Computed values

Within DFT-LDA, the (100) surface of orthorhombic K₂PdS₂ [Immm, orthorhombic] (7.2 Å film) is found to have an electron affinity of 2.77 eV.
The (11-20) surface of rhombohedral Cd₂Zn₂S₃Te [R3m, rhombohedral] (6.1 Å film) was studied in HSE, where its electron affinity equals 3.50 eV.
Within GGA-PBEsol, the (11-20) surface of trigonal NaAg₂TlSe₂ [P-3m1, trigonal] (4.5 Å film) is found to have an electron affinity of 3.12 eV.
Within r²SCAN, a freestanding sheet of CaPb₂O₂Cl₂ is found to have an electron affinity of 2.80 eV.
Within GGA-PBEsol, the (100) surface of orthorhombic RbAgO₂ [Cmcm, orthorhombic] (11.6 Å film) is found to have an electron affinity of 3.36 eV.
The (010) surface of orthorhombic Cs₂LiSb [Cmcm, orthorhombic] (17.5 Å film) was studied in GGA-PBEsol, where its electron affinity equals 1.96 eV.
Within r²SCAN, a freestanding sheet of uranyl metaborate is found to have an electron affinity of 5.38 eV.
Within r2SCAN+D3(BJ)-ATM, the (11-20) surface of BiGaO3 [R-3] (10.3 Å film) is found to have an electron affinity of 3.13 eV.
The (100) surface of orthorhombic BaYb₂NiO₅ [Immm, orthorhombic] (5.5 Å film) was studied in optPBE-vdW (remark: doubtful: the cells may be in different spin or electronic states, so their differences needn't come from the stated change; 4f levels left out), where its electron affinity equals 2.96 eV.
Within HSE, the (11-20) surface of trigonal SrMg₂P₂ [P-3m1, trigonal] (12.8 Å film) is found to have an electron affinity of 2.36 eV.
The (11-20) surface of rhombohedral potassium hexafluorobromate(V) [R-3m, rhombohedral] (7.7 Å film) was studied in HISS+SOC, where its electron affinity equals 3.77 eV.
A (11-20)-oriented film of Y₂CF₂ (about 7 Å thick (on the ordered crystal's own axes)) was studied in N12, where its electron affinity equals 1.53 eV.
Within LDA+U, the (11-20) surface of RbAmO2F2 [R-3m] (4.2 Å film) is found to have an electron affinity of 3.52 eV.
The (100) surface of monoclinic Pb₅S₃Se₂ [C2/m, monoclinic] (12.2 Å film) was studied in r2SCAN+SOC, where its electron affinity equals 4.16 eV.
The (010) surface of AgHgSI [P212121] (3.8 Å film) was studied in HSE, where its electron affinity equals 3.23 eV.
Experiment gives PbS (Fm-3m) an electron affinity of 4.6 eV (300 K). The (110) surface of galena (lead monosulfide) (12.5 Å film) was studied in DFT-LDA, where its electron affinity equals 3.79 eV.
A substitutional bromine impurity at the iodine site in a sheet of La₂GeI₂ (1 in 14) was studied in vdW-DF3-opt1 (remark: doubtful: the result may have an error that comes from the set-up or the analysis), where its electron affinity equals 4.63 eV.
The (010) surface of Cd5S2Se2Te [Cm] (6.4 Å film) was studied in HISS, where its electron affinity equals 3.68 eV.
Within r²SCAN, the (110) surface of tetragonal K₂CuO₂ [I4/mmm, tetragonal] (10.9 Å film) is found to have an electron affinity of 3.51 eV.
The (11-20) surface of RbScTe2 [R-3m] (10.6 Å film) was studied in TASK, where its electron affinity equals 2.41 eV.
In experiments on BeO (P63mc), the electron affinity is 1.5 eV. Within r²SCAN, the (110) surface of BeO [F-43m] (8.1 Å film) is found to have an electron affinity of 1.05 eV.
Within GGA-PBEsol, the (11-20) surface of rhombohedral CsLiTlBi [R3m, rhombohedral] (9.8 Å film) is found to have an electron affinity of 2.77 eV.
The (001) surface of orthorhombic BaCu₂S₂ (20.4 Å film) was studied in vdW-DF3-opt1, where its electron affinity equals 2.32 eV.
Within SOGGA, a sheet of UO2F2 is found to have an electron affinity of 6.47 eV.